First-principles data

LaNbO4 (110) (P2_1/c); r2SCAN+rVV10; surface energy 0.9 J/m²
Na2MoO4 (001) (Pnma); r2SCAN meta-GGA; surface energy 0.4 J/m²
Cs2(N3)I (100) (I4/mmm); r2SCAN+rVV10; surface energy 0.2 J/m²
LaNi2P2 (102) (I4/mmm), spin-unpolarized; r2SCAN meta-GGA; surface energy 1.0 J/m²
Li7GaNb8O16 (0001) (P-3m1); r2SCAN meta-GGA; surface energy 0.3 J/m²
In2BiP (102) (I-42d); r2SCAN+rVV10; surface energy 0.6 J/m²
A15 Mo3Ir (211); GGA-PBEsol; surface energy 3.1 J/m²
K2Zr6C3O6 (0001) (P-31m); r2SCAN meta-GGA; surface energy 0.4 J/m²
W3NiB3 (010) (Cmcm), spin-unpolarized; r2SCAN meta-GGA; surface energy 3.5 J/m²
Al2Zr2S2F7 (001) (I4/mmm); r2SCAN meta-GGA; surface energy 0.9 J/m²
Sr3SnSeS3 (310) (Pm-3m); r2SCAN meta-GGA; surface energy 0.5 J/m²
Sc2InN (10-10) (P6_3/mmc); GGA-PBEsol; surface energy 1.3 J/m²
La3AsSe3 (10-14) (R3c); r2SCAN meta-GGA; surface energy 0.8 J/m²
Pb11In6SnTe12I6 (010) (P2); r2SCAN+rVV10; surface energy 0.3 J/m²
Rh5Ge3 (130) (Pbam); r2SCAN meta-GGA; surface energy 1.7 J/m²
CdAl2SiP4 (120) (Pmn2_1); r2SCAN+rVV10; surface energy 0.9 J/m²
Nb2GeN (011) (Cmcm); r2SCAN meta-GGA; surface energy 1.3 J/m²
KCuHfS3 (010) (Cmcm); r2SCAN meta-GGA; surface energy 0.3 J/m²
RbDyTe2 (10-14) (R-3m); r2SCAN meta-GGA; surface energy 0.3 J/m²
Zr2WOs3 (01-12) (R-3m); r2SCAN meta-GGA; surface energy 2.8 J/m²
Nb5Re3 (321) (Im-3m); r2SCAN meta-GGA; surface energy 3.2 J/m²
Ga7RhO12 (01-1) (P-1); r2SCAN meta-GGA; surface energy 1.0 J/m²
Rh2As (Fm-3m), (110) surface; r2SCAN+rVV10; surface energy 1.9 J/m²
Sr2Ni2GeP (100) (P2_1), spin-unpolarized; r2SCAN meta-GGA; surface energy 1.0 J/m²
orthorhombic MgGeN2 (010) (Pna2_1); r2SCAN meta-GGA; surface energy 1.9 J/m²
Na2GaAlO4 (110) (I-4); r2SCAN meta-GGA; surface energy 1.4 J/m²
Ta2Mo16H3Te24 (P-1), (101) surface; r2SCAN meta-GGA; surface energy 0.4 J/m²
NaGdZn6V16O48 (P1), (1-10) surface; r2SCAN meta-GGA; surface energy 0.7 J/m²
YAgZnAs2 (01-11) (P3m1); r2SCAN meta-GGA; surface energy 0.5 J/m²
Rb2Ba4Sr2Ti7O20Cl2 (100) (Fmm2); r2SCAN+rVV10; surface energy 0.2 J/m²
CuInZrSe3 (010) (Cmcm), alternative termination; r2SCAN+rVV10 (remark: may be polar); surface energy 0.5 J/m²
NaCdAs7O18 (11-23) (R3m); r2SCAN+rVV10 (remark: may be polar); surface energy 0.9 J/m²